Simulation summary

GeS$_2$ in P4$_2$/nmc, no. 137, substitutional Fe on the Ge site (Fe$_{\mathrm{Ge}}$), 1 in 8
functional: DFT-LDA
remark: doubtful: the moment doesn't fit the electron count, so bands are partly filled on this k-mesh
net spin moment of the cell: 3.039 μB
largest spin moment on one atom: 2.601 μB

Be3ZnS3Se in R3m, Sb substituting for Se, 1 in 4
functional: DFT (PBEsol)
remark: doubtful: the moment doesn't fit the electron count, so bands are partly filled on this k-mesh
net spin moment of the cell: 0.556 μB
largest spin moment on one atom: 0.124 μB

KNbO3 in P4mm, Eu substituting for K, 1 in 6
functional: r2SCAN meta-GGA
remark: doubtful
net spin moment of the cell: 6.733 μB
largest spin moment on one atom: 6.702 μB

K$_3$DyV$_2$O$_8$ in P-3m1, no. 164, substitutional P on the O site (P$_{\mathrm{O}}$) (2-fold site), 12.5% P
functional: LDA+U+SOC
remark: not the ground state; doubtful
net spin moment of the cell: 5.9 μB
largest spin moment on one atom: 4.838 μB
largest orbital moment on one atom, in size: 3.434 μB

In$_3$Ga$_5$Se$_4$S$_4$ in P3m1, no. 156, substitutional Br on the Se site (Br$_{\mathrm{Se}}$) (site 2 of 4), 1 in 12
functional: r2SCAN+D3(BJ)
net spin moment of the cell: 1 μB
largest spin moment on one atom: 0.153 μB

CoPt$_3$Ni$_2$Al$_6$ in C2/m, no. 12
functional: HISS
net spin moment of the cell: 3.573 μB
largest spin moment on one atom: 1.774 μB

Ga$_3$Al$_5$N$_7$P in P3m1, no. 156, substitutional Si on the Al site (Si$_{\mathrm{Al}}$) (site 2 of 5), 1 in 15
functional: PBEsol+SOC
remark: doubtful
net spin moment of the cell: 0.442 μB
largest spin moment on one atom: 0.018 μB

Ga7AlAs8 in Cm, neutral As vacancy (site 8 of 8), 48-atom cell
functional: DFT (PBEsol)
remark: doubtful
net spin moment of the cell: 0.374 μB
largest spin moment on one atom: 0.044 μB

Al2B4N5As in R3, Zn substituting for Al (site 2 of 2), 1 in 8
functional: DFT (PBEsol)
net spin moment of the cell: 1 μB
largest spin moment on one atom: 0.120 μB

KBr3 in R-3m, Te substituting for Br (2-fold site), 1 in 24
functional: r2SCAN+rVV10
net spin moment of the cell: 1 μB
largest spin moment on one atom: 0.511 μB

MgScAlO$_4$ in Imma, no. 74, neutral interstitial F (F$_{\mathrm{i}}$), 28-atom cell
functional: MS2
net spin moment of the cell: 1 μB
largest spin moment on one atom: 0.439 μB

wurtzite ZnS, substitutional Ta on the Zn site (Ta$_{\mathrm{Zn}}$), 1 in 18
functional: r2SCAN+rVV10
remark: doubtful: the moment doesn't fit the electron count, so bands are partly filled on this k-mesh
net spin moment of the cell: 2.751 μB
largest spin moment on one atom: 1.325 μB

Li$_2$ZnGeO$_4$ in Pmn2$_1$, no. 31, neutral missing Ge atom (v$_{\mathrm{Ge}}$), 32-atom cell
functional: TASK
net spin moment of the cell: 3.994 μB
largest spin moment on one atom: 0.767 μB

ZrMo2O8 in P-3m1, As substituting for Mo, 25% As
functional: rVV10
net spin moment of the cell: 1 μB
largest spin moment on one atom: 0.445 μB

Ca$_6$RuO$_8$ in I4/mmm, no. 139, neutral Ru antisite on the Ca site (Ru$_{\mathrm{Ca}}$), 30-atom cell
functional: DFT (PBEsol)
net spin moment of the cell: 3.999 μB
largest spin moment on one atom: 1.115 μB

HfSn$_3$S$_8$ in Pm, no. 6, neutral missing Sn atom (v$_{\mathrm{Sn}}$) (site 1 of 3), 24-atom cell
functional: r2SCAN+D3(BJ)
remark: doubtful
net spin moment of the cell: 0.117 μB
largest spin moment on one atom: 0.023 μB

ScAgH$_4$Cr$_2$O$_{10}$ in P-1, no. 2, substitutional vanadium on the Cr site, 1 in 6
functional: DFT (PBEsol)
net spin moment of the cell: 1 μB
largest spin moment on one atom: 0.360 μB

TlSnCl$_3$ in P-1, no. 2, substitutional Bi on the Sn site (Bi$_{\mathrm{Sn}}$), 1 in 6
functional: TM
net spin moment of the cell: 1 μB
largest spin moment on one atom: 0.423 μB

Ag$_3$Cu$_3$P$_2$S$_8$ in P1, no. 1, substitutional Zn on the Cu site (Zn$_{\mathrm{Cu}}$) (site 2 of 3), 1 in 6
functional: r2SCAN+rVV10
net spin moment of the cell: 1 μB
largest spin moment on one atom: 0.218 μB

La$_2$NiZnO$_6$ in C2/m, no. 12, neutral missing O atom (v$_{\mathrm{O}}$) (5-fold site), 40-atom cell
functional: r2SCAN+rVV10
net spin moment of the cell: 2 μB
largest spin moment on one atom: 0.711 μB

β′-MoO3 in P21/c, Hf substituting for Mo (site 2 of 2), 1 in 8
functional: WC
net spin moment of the cell: 2 μB
largest spin moment on one atom: 0.642 μB

Ga$_4$BAs$_4$Sb in R3m, no. 160, neutral missing As atom (v$_{\mathrm{As}}$) (site 1 of 4), 40-atom cell
functional: DFT (PBEsol)
remark: doubtful: the moment doesn't fit the electron count, so bands are partly filled on this k-mesh
net spin moment of the cell: 0.555 μB
largest spin moment on one atom: 0.053 μB

NiCr$_2$TiO$_6$ in R3, no. 146, neutral missing O atom (v$_{\mathrm{O}}$) (site 1 of 2), 40-atom cell
functional: DFT (PBEsol)
net spin moment of the cell: 16 μB
largest spin moment on one atom: 2.483 μB

kotoite-type Mn$_3$B$_2$O$_6$, substitutional As on the O site (As$_{\mathrm{O}}$) (site 2 of 2), 1 in 24
functional: r2SCAN+rVV10
remark: not the ground state
net spin moment of the cell: 59 μB
largest spin moment on one atom: 4.453 μB